DFT results

r²SCAN+D4 run on InAl3AsSb3 in Pm, neutral As-on-Sb antisite (next to 4 Al), 32-atom cell, from the pure elements finished: defect formation energy = -0.39 eV